Computed values

Crystal & Case & Method & Remark & Result \\
\hline
W substituting for Si near the interface of SiO$_2$ on Si$_3$N$_4$ & 1.2 Å into the amorphous SiO2 from interface 2, at a site bonded to 1 N + 3 O & TASK & one site in one model; the same calculation in HSE06 missed its lab check & +1/0 CTL referenced to the VBM of amorphous Si$_3$N$_4$ 1.27 eV \\
V_N defect in the interface region of a-Al$_2$O$_3$ on a-Si$_3$N$_4$ & 3.1 Å into the amorphous Si3N4 from interface 2, at a site bonded to 3 Si & HISS & one site in one model; a metastable level in HSE06; the same calculation in HSE06 missed its lab check & 0/-1 CTL referenced to the VBM of amorphous Si$_3$N$_4$ 2.77 eV \\